DFT results

Task: estimate the r²SCAN on r²SCAN+rVV10 geometries result for one H2 molecule in PSG with a 1:8 P:Si atomic ratio (modeled as Si₃₂P₄O₇₄) (one amorphous cell, at its Si9P2O11 ring bottleneck, nearest atom 1.42 Å from the center in the gas-free matrix, minimum penetrant–matrix distance H–O 1.98 Å) (remark: not checked against measurements; the glass is a bond-switching model).
Answer: activation energy for permeation, from the gas phase to the top of the easiest path through the glass 0.60 eV and diffusion barrier (highest point on the lowest-barrier path through the glass, relative to the lowest-energy site) 0.64 eV

Task: estimate the r²SCAN result for YRh₅ (P6/mmm, #191) (cell and coordinates from the r²SCAN meta-GGA).
Answer: product of bulk resistivity and electron mean free path for current along a, with constant mean free path 8.62 ×10⁻¹⁶ Ω m², product of bulk resistivity and electron mean free path for current along c, with constant mean free path 5.45 ×10⁻¹⁶ Ω m² and ρ0λ from the directionally averaged conductivity in the constant-mean-free-path approximation 7.22 ×10⁻¹⁶ Ω m²

Task: estimate the r²SCAN result for the phosphorus–oxygen complex (PC–OC) in 4H-carborundum (4H polytype, charge +1, on the C site with 4 Si at 1.89 Å, atom: Si with 2 C at 1.86 to 1.87 Å, 1 P at 2.24 Å, 1 O at 2.35 Å and 1 Si at 2.51 Å, 2.2 Å from the defect).
Answer: ground-state partial charge on silicon from Bader analysis 1.87 e and change in Si Bader charge relative to the perfect crystal -0.86 e

Task: estimate the r²SCAN+rVV10//rev-vdW-DF2 result for SiFN(CH₃)₂ on Si-terminated TaSi₂(10-12) (remark: the same calculation in rev-vdW-DF2 missed its lab check).
Answer: formation energy with gas-phase CH₄, NH₃, SiH₄, HF and H₂ molecules as reference -0.88 eV

Task: estimate the HSE06 on r²SCAN geometries result for an In atom (bonded to 6 O; 3.20 Å from the defect) at interstitial H (charge -1; as a hydroxyl; nearest metals Ga at 2.4 Å, In at 2.7 Å, In at 2.8 Å, In at 2.8 Å and In at 3.2 Å) in amorphous In-Ga-O with In:Ga = 2:1 (remark: such values missed their lab check, which had only other elements; a learned potential made the glass; it may ionize in a larger cell; metals trap two of the electrons, and in HSE06 such forms are almost never as stable as charge +1).
Answer: indium-115 quadrupolar coupling C_Q -198 MHz

Task: estimate the scalar-relativistic r²SCAN result for an isolated pair of neutral O and Ta atoms (lowest electronic state found, relative to the separate atoms) (remark: not checked against measurements).
Answer: pair interaction energy at an interatomic distance of 0.5 Å 853.9 eV, pair interaction energy at an interatomic distance of 0.6 Å 465.0 eV and pair interaction energy at an interatomic distance of 0.7 Å 256.9 eV

Q: What does r²SCAN give for hexagonal ZnO (P63mc) with H substituting for 2.78% of the O atoms (1.2×10²¹ cm⁻³) (ordered array of charge-neutral dopants, undoped r2SCAN cell parameters, dopant point group 3m) (remark: not checked against measurements; another form is close in energy, and other methods may prefer it)?
A: The shift of the Fermi level relative to the conduction band edge due to spin-orbit coupling (rigid-band undoped host, same electron count) is 0.001 eV.

Q: What does HSE06 on r²SCAN geometries give for an O atom (bonded to 1 In, 1 Ga and 2 Zn; to 1 In, 1 Ga and 1 Zn without the defect; 3.00 Å from the defect) at an O vacancy holding one H (charge -1; as H on metal; the missing O was bonded to 2 In, 1 Ga and 1 Zn; nearest metals In at 2.0 Å, Zn at 2.0 Å, Ga at 2.5 Å, In at 2.6 Å and Zn at 3.1 Å) in amorphous phase of In-Ga-Zn-O with 1:3:6 cation stoichiometry (remark: such values missed their lab check; a learned potential made the glass; the structure isn't a minimum in HSE06; metals trap two of the electrons, and in HSE06 such forms are almost never as stable as charge +1; includes a lasting rearrangement of the glass)?
A: The C_Q (e²qQ/h) of ¹⁷O is 2.99 MHz.

Q: What does transition-state theory on rev-vdW-DF2//r²SCAN+rVV10 give for the reaction Mo(cht)(CO)3 → Mo(cht)(CO)2* + CO* (Mo(cht)(CO)3 = tricarbonyl(cycloheptatriene)molybdenum) on clean molybdenum (110) surface (1.12 nm² supercell, gas pressure 10 Pa) (remark: this method missed its lab check on sticking probabilities; a higher saddle may lie on the way; the adsorbed molecule has a nearly broken bond)?
A: The Arrhenius activation energy Ea with the adsorbed state as initial state, T = 250 °C is 0.49 eV, the log10 of the first-order rate constant for reaction of the adsorbed species, in s⁻¹, at 250 °C is 7.7 and the log10 of forward reaction events per site per second at 250 °C, disregarding the reverse reaction is 4.1.

Task: estimate the HSE result for polar orthorhombic (Pca21) Hf₀.₇₅Zr₀.₂₅O₂ with Sc on 6.25% of the cation sites and compensating vacancies on 1.56% of the O sites (fully relaxed, one Hf₂₃Zr₇Sc₂O₆₃ special quasirandom structure (SQS), single-domain, x_1 along the long axis and x_3 along P, with P referenced to fluorite) (remark: not checked against measurements).
Answer: piezoelectric modulus e33 -1.15 C m⁻², piezoelectric modulus e31 -1.63 C m⁻², piezoelectric modulus e32 -1.36 C m⁻², piezoelectric modulus e15 -0.26 C m⁻² and piezoelectric modulus e24 0.55 C m⁻²

Task: estimate the RPBE result for Mg solute at the fcc Cu Σ5 (001) twist boundary (segregant areal density 1.56 nm^-2) (remark: the same calculation in r2SCAN missed its lab check).
Answer: strongest-binding-site segregation energy, relative to the most stable site in bulk Cu (negative if bound) -0.41 eV

Q: What does harmonic transition-state theory on r²SCAN+rVV10//rev-vdW-DF2 give for the reaction CH2NH* → CH2* + NH* on W(110) (remark: the same calculation in rev-vdW-DF2 missed its lab check on barriers)?
A: The log10(kf/s⁻¹) at 200 °C is 6.5, the log10(kf/s⁻¹) at 300 °C is 7.7, the log10(kf/s⁻¹) at 400 °C is 8.5, the common logarithm of the rate constant of the back reaction in s⁻¹ per site, at 300 °C and unit coverages is -4.7 and the base-10 logarithm of the reactive sticking coefficient at 300 °C is 0.0.

Q: What does HSE06 on r²SCAN geometries give for 4H-SiC (P63mc) with Ga on 2.08% of the C sites (1.0×10²¹ cm⁻³) (periodic array of neutral dopants, site beside 4 Si (hexagonal), at the undoped r2SCAN lattice, site symmetry 3m, no spin-orbit coupling) (remark: not checked against measurements; another form is close in energy, and other methods may prefer it)?
A: The shift due to doping of the lowest-lying minority-spin state of the split conduction band minimum (CBM) is -0.106 eV, the spectral wt. (lowest CB-edge sublevel, minority spin) is 29 %, the shift of the second-lowest minority-spin CBM-derived level upon doping is 0.056 eV and the spectral weight of the second-lowest minority-spin level derived from the conduction-band edge is 65 %.

Task: estimate the HSE06 on r²SCAN geometries result for an O atom (bonded to 1 In and 3 Zn at 1.96 to 2.15 Å) in amorphous In-Ga-Zn oxide (In:Ga:Zn = 5:1:6) (defect-free, quenched sample 1) (remark: such values missed their lab check; a learned potential made the glass).
Answer: C_Q (e²qQ/h) of ¹⁷O 3.38 MHz

Q: What does r²SCAN+rVV10 give for the etch step *TiCl3 + *Cl → TiCl4(g) (the Ti is an adatom, and takes Cl from the terrace) on Ti(0001) with 5.1 Cl per nm² on its terrace (1.19 nm² cell) (remark: not checked against measurements; r2SCAN+rVV10's magnetism here may be an artefact)?
A: The ΔE_rxn including desorption of the products is 5.52 eV, the ΔEr for forming the adsorbed products, before they desorb is 0.29 eV and the reaction energy of the product desorption step is 5.23 eV.

Q: What does HSE06 on r²SCAN+rVV10 geometries give for Hf₀.₅Zr₀.₅O₂ (polar orthorhombic, No. 29) doped with Gd on 6.25% of cation sites and F on 3.12% of anion sites (zero external stress, single Hf₁₅Zr₁₅Gd₂O₆₂F₂ SQS cell, lowest-lying free (unconstrained) switching path found, 32-f.u. cell) (remark: 4f levels left out)?
A: The computed band-gap energy (at the transition state) is 5.75 eV.

Task: estimate the rev-vdW-DF2//r²SCAN+rVV10 result for the reaction Cl* + H* → HCl(g) (recombinative desorption) at the two atoms of one dimer (Ge-Cl and Ge-H) on otherwise H-covered Ge/Si(001)-(2×1) with 1 ML Ge (2.36 nm² surface cell) (remark: not checked against measurements).
Answer: overall reaction energy, products separated 1.87 eV, reaction energy, final state = products on the surface before desorption 1.57 eV and E_des (product) 0.30 eV

Q: What does r²SCAN give for osmium incorporated on the silicon sublattice (OsSi) in α-quartz silicon(IV) oxide (P3₂21, #154) (ground-state structure at each charge state q) (remark: the spin is unsure; not checked against measurements)?
A: The ε(+/0) − Ev is 2.53 eV, the pressure coefficient of the (+1/0) transition level relative to the valence band maximum is 20 meV/GPa and the pressure coefficient of the (+1/0) transition level relative to the conduction band, as depth below the CBM is 73 meV/GPa.

Task: estimate the CCSD(T)//ωB97X-D3(BJ) result for the gas-phase dissociative ionization e⁻ + SiH3(StBu) → SiH2(StBu) + H⁺ + 2 e⁻ (remark: not checked against measurements).
Answer: 0 K thermochemical limit for the reaction 17.39 eV

Q: What does r²SCAN+rVV10 give for the band of the umbrella of CH3 bonded to N (mixed with the antisymmetric deformation of CH3 bonded to Si; 2 modes per cell) at the reacting site after the step N-H* + SiMe2(NMe2)2 → N-SiMe2(NMe2)* + HNMe2 on β-Si₃N₄(0001) with 6.0 NH₂/nm² and 6.0 NH/nm² (cell area 1.5 nm²) (remark: the product may have lower forms)?
A: The portion of the band attributable to the stated motion is 76 %.

Q: What does ωB97M-V//ωB97X-D3(BJ) give for the gas-phase dissociative electron attachment e⁻ + BH3(PH3) → BH2(PH3) + H⁻ (remark: not checked against measurements)?
A: The 0 K thermochemical limit for the reaction is 3.18 eV.

Q: What does r²SCAN+rVV10//rev-vdW-DF2 give for the reaction 5/2 [AlCl3]2(g) + TiF4(g) + 7/2 H2(g) → TiAl(s) + 4 AlCl2F(g) + 7 HCl(g) (remark: this method missed its lab check, putting depositions too far uphill)?
A: The reaction energy (electronic) is 10.81 eV, the thermodynamic driving force as ΔG of reaction at 200 °C, each gas at 1 bar is 7.57 eV, the thermodynamic driving force as ΔG of reaction at 300 °C, each gas at 1 bar is 6.93 eV and the thermodynamic driving force as ΔG of reaction at 400 °C, each gas at 1 bar is 6.29 eV.

Q: What does dielectric-dependent range-separated hybrid r²SCAN give for Ti on Mo's site beside a vacancy of S in free-standing monolayer 2H-MoS2?
A: The thermodynamically stable charge state with the Fermi level at mid-gap is -1 e, the most positive thermodynamically stable charge is 1 e and the stable charge state, min. is -2 e.

Q: What does CCSD(T)//ωB97X-D3(BJ) give for electron-impact ion-pair formation from gas-phase CH₂FCF₃ producing CF₃⁻ and CH₂F⁺ (parent molecule: 1,1,1,2-tetrafluoroethane) (remark: not checked against measurements)?
A: The 0 K thermochemical limit for the reaction is 11.41 eV.

Q: What does HSE06 on r²SCAN geometries give for an O atom (bonded to 2 In and 2 Ga at 1.98 to 2.40 Å) in amorphous phase of In-Ga-Zn-O with 4:2:3 cation stoichiometry (quenched structure 3, no defects) (remark: such values missed their lab check; a learned potential made the glass)?
A: The C_Q (e²qQ/h) of ¹⁷O is -2.69 MHz.

Q: What does RPBE ΔSCF on r²SCAN+rVV10 geometries give for a C atom (bonded to 3 H and C; C-C 1.51 Å; one of 2 alike) of gaseous bis(N,N'-diisopropylacetamidinato)magnesium (Mg(iPr-amd)2) (gas phase, single molecule) (remark: its lab check passed, but lacked some of these elements)?
A: The C 1s BE (vs. E_vac, one-point calibration to experiment) is 290.35 eV and the C 1s BE shift from C with 4 bonded H neighbors in CH₄ vapor is -0.49 eV.

Q: What does rev-vdW-DF2 give for the reaction C₂H₄* → 2 CH₂* on Si-terminated tetragonal MoSi₂(112) (remark: not checked against measurements)?
A: The surface reaction energy ΔE, each adsorbate in its own cell is 0.15 eV.

Q: What does r²SCAN+rVV10 give for a 4-atom Zn cluster on the bare AlN(10-10) surface (most stable configuration found, no reaction with the surface) (remark: this method missed its lab check)?
A: The cluster binding energy per atom vs. separated adatoms on the surface (positive = bound) is 0.09 eV, the ΔE for detaching one adatom to infinite separation on the surface is 0.22 eV, the energy per atom relative to the bulk metal is 0.52 eV, the average binding energy per atom of the supported cluster, free-atom reference (positive = bound) is 1.17 eV and the fragmentation energy into adsorbed clusters of 2 and 2 atoms is 0.46 eV.

Q: What does scalar-relativistic r²SCAN give for an isolated pair of neutral Ti and Cu atoms (lowest electronic state found, relative to the separate atoms) (remark: not checked against measurements; r2SCAN's free Ti atom has a configuration that isn't the lowest in CCSD(T))?
A: The pair interaction energy at an interatomic distance of 1.4 Å is 9.547 eV, the pair interaction energy at an interatomic distance of 1.5 Å is 5.532 eV, the pair interaction energy at an interatomic distance of 1.6 Å is 2.989 eV, the pair interaction energy at an interatomic distance of 1.8 Å is 0.080 eV and the pair interaction energy at an interatomic distance of 2 Å is -1.276 eV.

Task: estimate the binary-encounter-Bethe (BEB) theory on Hartree-Fock orbitals with an ωB97M-V threshold result for gaseous Ta(NEt)I3 (name: (ethylimido)triiodotantalum) (remark: not checked against measurements; Hartree-Fock's electronic state may differ from DFT's).
Answer: Maxwellian EII rate coefficient at kT_e = 2 eV 1.1e-15 m³/s, Maxwellian EII rate coefficient at kT_e = 3 eV 8.1e-15 m³/s, Maxwellian EII rate coefficient at kT_e = 5 eV 4.7e-14 m³/s and Maxwellian EII rate coefficient at kT_e = 10 eV 2.2e-13 m³/s

Task: estimate the optB88-vdW//rev-vdW-DF2 result for Al/Sc-terminated Al₃Sc(111) bearing a Me-amd adlayer (1.16 nm² cell, Me-amd: N,N'-dimethylacetamidinate) (remark: not checked against measurements).
Answer: average formation energy per adsorbate at a coverage of 0.9 nm⁻², relative to gas-phase CH₄, NH₃ and H₂ 2.54 eV, average formation energy per adsorbate at a coverage of 1.7 nm⁻², relative to gas-phase CH₄, NH₃ and H₂ 2.50 eV, average formation energy per adsorbate at a coverage of 2.6 nm⁻², relative to gas-phase CH₄, NH₃ and H₂ 2.53 eV and average formation energy per adsorbate at a coverage of 3.4 nm⁻², relative to gas-phase CH₄, NH₃ and H₂ 2.85 eV

Task: estimate the scalar-relativistic r²SCAN result for a single gas-phase pair of neutral F and Mg atoms (positive sign corresponds to δ+ on Mg, lowest electronic state obtained).
Answer: dipole moment at R = 0.1 Å 2.36 D, dipole moment at R = 0.15 Å -0.82 D, dipole moment at R = 0.2 Å -0.98 D, dipole moment at R = 0.25 Å -0.56 D, dipole moment at R = 0.3 Å -0.42 D and dipole moment at R = 0.35 Å -1.35 D